First-principles data

Formula, Space group, Case, Method, Result
trigonal Zr₆Ge₂N, "P3̄1m, no. 162", -, LDA, "near-Fermi-level density of states (DOS, window half-width ≈ 0.4 eV) 0.892 states/eV per atom"
L10 PtV, -, -, PBEsol+DMFT, max. long-lived d moment (PM state) 0.315 μB; maximum short-time (τ = 0) d-shell moment 1.933 μB; effective mass enhancement 1.379
Li2MnBr2Cl2, Pmm2, 2 + 2 superlattice, HSE06, maximum local spin moment 4.584 μB
monoclinic Al₂Ti₃Hf₃, "P2₁/m, no. 11", 2 + 2 superlattice, r2SCAN, cell volume per atom 19 Å³ per atom
C15 LaOs2, Fd-3m, -, LDA+SOC, "near-Fermi-level density of states (DOS, window half-width ≈ 0.4 eV) 1.126 states/eV per atom"
orthorhombic Ni₂Co₂ZrMg, "Imm2, no. 44", 1 + 1 superlattice, rVV10, K_0 152 GPa
NiTe, -, "atomically thin sheet, two layers, turned 180°, Te over Ni", LDA, work function 4.8 eV
tetragonal CoRhMo₂, "P4/mmm, no. 123", -, r2SCAN, "near-Fermi-level density of states (DOS, window half-width ≈ 0.4 eV) 0.717 states/eV per atom"